Al$_2$InP$_2$Sb (space group I$\bar{4}$m2, No. 119) by SCAN → computed band gap 1.26 eV
Ca2RuIrGaSi (space group Pmm2) by PET-MAD-S 1.6 (machine-learned potential) (remark: without LO-TO splitting) → top optical phonon 363 cm⁻¹
Ba2TaNbO6 (space group Fm-3m) by r2SCAN meta-GGA → density of states within about 0.4 eV of the Fermi level 0.268 states/eV per atom, shear modulus (Hill average) 99.11 GPa, Young's modulus (Hill average) 253.0 GPa, highest zone-centre vibration of the computed cell 706.9 cm⁻¹, energy of mixing from BaNbO3 and BaTaO3 in the Pm-3m structure -7.781 meV/atom, Poisson's ratio (Hill average) 0.276
RbMgSbBr6 (space group P312) by PET-OMat-S (machine-learned potential) → bulk modulus 12 GPa
ordered K$_{0.5}$Na$_{0.5}$LiS (space group P4mm, No. 99) by r2SCAN meta-GGA → volume 19.8 Å³ per atom
AgBeNaSe$_4$Si (space group I$\bar{4}$, No. 82) by r²SCAN+D4 (remark: doubtful: it includes the strain energy of another functional's geometry) → energy of mixing from BeAg2SiSe4 and BeNa2SiSe4 in the I-4 structure 15.26 meV/atom
Ge$_2$Sn (space group P$\bar{3}$m1, No. 164), +0.5% equibiaxial strain in (0001) by BEEF-vdW → density of states within about 0.2 eV of the Fermi level 0.078 states/eV per atom, energy relative to the unstrained cell 0.357 meV/atom, mean in-plane stress, positive in tension 0.511 GPa
HfZrTi4 (space group Immm) by HSE06 hybrid DFT → density of states within about 0.4 eV of the Fermi level 0.666 states/eV per atom
GaIn$_2$N$_3$ (space group P$\bar{3}$m1, No. 164) by HSE06 hybrid DFT → computed band gap 1.47 eV
ordered HgSe$_{0.5}$Te$_{0.5}$ (space group P3m1, No. 156) by HISS+SOC → volume 31.4 Å³ per atom
Ba2SbAsO6 (space group Fm-3m) by DFT-LDA → transverse speed of sound in a polycrystal 3.380 km/s, elastic Debye temperature 470.6 K
Hf$_2$Se$_3$TaTe$_3$ (space group P3m1, No. 156), -3% equibiaxial strain in (0001) by r²SCAN+D3(BJ) (remark: without LO-TO splitting) → top optical phonon 244 cm⁻¹
Lu$_2$SbTe (space group P4/mmm, No. 123) by r2SCAN meta-GGA → elastic constant C13 17.00 GPa, elastic constant C33 176.0 GPa, elastic constant C44 25.45 GPa, Poisson's ratio (Hill average) 0.256, longitudinal speed of sound in a polycrystal 3.692 km/s, transverse speed of sound in a polycrystal 2.116 km/s
PtW (space group Pmma, No. 51) by r2SCAN meta-GGA (remark: without LO-TO splitting) → top optical phonon 186 cm⁻¹
Mn2Co3Al (space group Cmmm), +2.25% biaxial strain in the (100) plane, other dimensions held by DFT (PBEsol) (remark: without LO-TO splitting) → top optical phonon 366 cm⁻¹
Ba$_2$Br$_6$RbTl (space group R3, No. 146) by DFT (PBEsol) → volume 42.2 Å³ per atom